Computed values

crystal, theory, remark, result
2D heterostructure GeS/ZrSe3, r2SCAN+rVV10 with HSE06 band edges, -, band offset CBM(GeS) − CBM(ZrSe3) 1.468 eV
2D heterostructure WS2/Sb2Te3, r2SCAN+rVV10 with HSE06 band edges, -, band offset CBM(WS2) − CBM(Sb2Te3) 0.677 eV
Mo0.5W0.5S2 on WTeS, r2SCAN+rVV10 with HSE06 band edges, -, band offset CBM(Mo0.5W0.5S2) − CBM(WTeS) 0.355 eV
2D heterostructure ZrNBr/In2Se3-oct, r2SCAN+rVV10 with HSE06 band edges, -, band offset CBM(ZrNBr) − CBM(In2Se3-oct) 0.960 eV
2D heterostructure PtTeSe/PdS2, r2SCAN+rVV10 with HSE06 band edges, -, band offset CBM(PtTeSe) − CBM(PdS2) -0.446 eV
2D heterostructure MoTeS/HfSeS, r2SCAN+rVV10 with HSE06 band edges, -, band offset CBM(MoTeS) − CBM(HfSeS) -0.017 eV
2D heterostructure Sb2Te3/SnS2, r2SCAN+rVV10 with HSE06 band edges, "unreliable, as it has next to no gap", band offset CBM(Sb2Te3) − CBM(SnS2) 0.279 eV
TiNBr on arsenene, r2SCAN+rVV10 with HSE06 band edges, "unreliable, as it has next to no gap", band offset CBM(TiNBr) − CBM(arsenene) -1.510 eV
WS2 on WSi2N4, r2SCAN+rVV10 with HSE06 band edges, -, band offset CBM(WS2) − CBM(WSi2N4) -0.849 eV
2D heterostructure HfSeS/InSe, r2SCAN+rVV10 with HSE06 band edges, -, band offset CBM(HfSeS) − CBM(InSe) -0.633 eV
2D heterostructure PtO2/WSi2N4, r2SCAN+rVV10 with HSE06 band edges, -, band offset CBM(PtO2) − CBM(WSi2N4) -1.828 eV
2D heterostructure GaGeTe/WSi2N4, r2SCAN+rVV10 with HSE06 band edges, -, band offset CBM(GaGeTe) − CBM(WSi2N4) -0.739 eV